{"compound": "FeTiIrO6", "space_group": "P-31c", "method": "HSE06 hybrid DFT", "calculated bandgap Eg for a single spin orientation [eV]": 2.58}
{"compound": "TlTbIn2Cl6", "space_group": "R3, #146", "method": "HSE06 hybrid DFT", "remark": "4f levels left out", "calculated energy gap [eV]": 3.77}
{"compound": "Hf4Ga3", "space_group": "P6/mmm, #191", "method": "r2SCAN meta-GGA", "shear modulus [GPa]": 99.2, "elastic modulus [GPa]": 236, "Poisson ratio": 0.19, "crystallographic density Dx [g/cc]": 11.9, "hydrostatic bulk modulus [GPa]": 126, "universal anisotropic index": 0.03}
{"compound": "Zn2As2O7", "space_group": "C2/c", "method": "r2SCAN meta-GGA", "calculated energy gap [eV]": 2.82}
{"compound": "C32H34", "space_group": "P-1, #2", "method": "r²SCAN+rVV10", "hole effective mass along the b axis [m_e]": 8.7}
{"compound": "SrLaAgSn", "space_group": "F-43m, #216", "method": "r2SCAN meta-GGA", "compression modulus [GPa]": 46}
{"compound": "La3CuSiS7", "space_group": "P63", "method": "r2SCAN meta-GGA", "La 5d orbital occupancy per atom": 1.7, "La 4f orbital occupancy per atom": 0.2, "VBM-referenced center of mass of the occupied La 4f partial DOS [eV]": -1.56, "Cu 3d orbital occupancy per atom": 9.7, "VBM-referenced center of mass of the occupied Cu 3d partial DOS [eV]": -1.49, "Si 3p orbital occupancy per atom": 2.2}
{"compound": "RaScAtO6", "space_group": "P312", "method": "r2SCAN meta-GGA", "n-type DOS effective mass [m_e]": 0.68, "CB effective density of states at 300 K [cm⁻³]": 1.4e+19, "spacing of the two lowest CBs [eV]": 4.46, "hole eff. mass [m_e]": 3.3, "m*_DOS,h [m_e]": 3.7, "hole effective density of states (Nv) at 300 K [cm⁻³]": 1.8e+20}
{"compound": "CaTi2WO8", "space_group": "C2/m, #12", "method": "r2SCAN meta-GGA", "atomisation energy per atom including spin-orbit effects [eV/atom]": 6.45}
{"compound": "LiPd2In", "space_group": "I4/mmm, #139", "method": "r2SCAN meta-GGA", "magnitude of CQ(Pd) [MHz]": 89.7, "frequency of the uppermost Pd NQR line [MHz]": 26.9, "principal component of the electric field gradient at the indium site [×10²¹ V/m²]": -5.69, "EFG asymmetry parameter η at the In site": 0.00, "magnitude of CQ(In) [MHz]": 106, "frequency of the uppermost In NQR line [MHz]": 17.7}
{"compound": "GdCuGe", "space_group": "P63/mmc, #194", "method": "r2SCAN meta-GGA", "ρ × λ (worst axis) [×10⁻¹⁶ Ω m²]": 195}
{"compound": "C10H10AgN3O5", "space_group": "P-1, #2", "method": "r²SCAN+rVV10", "E_hull [meV atom⁻¹]": 372, "cohesive energy Ec [eV/atom]": 4.78, "crystallographic density Dx [g/cc]": 2.12}